Simulation summary

scalar-relativistic r2SCAN predicts that a free pair of neutral hafnium and thallium atoms (lowest-energy spin-unrestricted solution found) has a ⟨S**2⟩ at r = 0.45 Å of 0.76, a ⟨S**2⟩ at r = 0.5 Å of 3.76, a ⟨S**2⟩ at r = 0.6 Å of 3.76, a ⟨S**2⟩ at r = 0.7 Å of 3.78, a ⟨S**2⟩ at r = 0.8 Å of 3.77 and a ⟨S**2⟩ at r = 0.9 Å of 3.77.
scalar-relativistic r2SCAN gives a free pair of neutral lanthanum and lead atoms (lowest-energy spin-unrestricted solution found) a ⟨S**2⟩ at r = 0.4 Å of 0.75, a ⟨S**2⟩ at r = 0.45 Å of 0.75, a ⟨S**2⟩ at r = 0.5 Å of 0.75, a ⟨S**2⟩ at r = 0.6 Å of 0.75, a ⟨S**2⟩ at r = 0.7 Å of 1.77 and a ⟨S**2⟩ at r = 0.8 Å of 0.79.